## gaseous VO(OH)⁺, doublet, cation of: hydroxooxovanadium
ωB97X-D3(BJ) results
Hirshfeld charge q(V): 1.18 e
Hirshfeld charge q of the O atom bonded only to the central V: -0.17 e
Hirshfeld charge of the hydroxo ligand: -0.01 e
Hirshfeld spin population on the V atom: 1.03
Hirshfeld spin population on the terminal O atom bonded to the central V: -0.09
spin population (Hirshfeld) of the hydroxido ligand: 0.05

## gaseous VBr2, name: vanadium dibromide
ωB97X-D3(BJ) results
Hirshfeld charge q(V): 0.42 e
Hirshfeld charge per Br atom: -0.21 e
Hirshfeld spin population on the V atom: 2.98
per-atom Br Hirshfeld spin population: 0.01

## gaseous VO2Cl⁺, doublet, cation of: chlorodioxovanadium
ωB97X-D3(BJ) results
Hirshfeld charge q(V): 0.96 e
least positive Hirshfeld charge at a single O center: -0.07 e
most positive Hirshfeld charge on a single O atom: 0.01 e
Hirshfeld charge q(Cl): 0.10 e
Hirshfeld spin population on the V atom: -0.26
minimum stockholder (Hirshfeld) spin population at an individual O atom: 0.32

## gaseous VS2⁻, triplet, anion of: vanadium disulfide
ωB97X-D3(BJ) results
Hirshfeld charge q(V): 0.14 e
Hirshfeld charge per S atom: -0.57 e
Hirshfeld spin population on the V atom: 2.23
per-atom S Hirshfeld spin population: -0.11

## gaseous V(OH)4⁺, singlet, cation of: tetrahydroxovanadium
ωB97X-D3(BJ) results
Hirshfeld charge q(V): 0.82 e
net Hirshfeld charge per coordinated OH group: 0.04 e

## gaseous VCl4, name: vanadium tetrachloride
ωB97X-D3(BJ) results
Hirshfeld charge q(V): 0.34 e
Hirshfeld charge per Cl atom: -0.09 e
Hirshfeld spin population on the V atom: 0.93
per-atom Cl Hirshfeld spin population: 0.02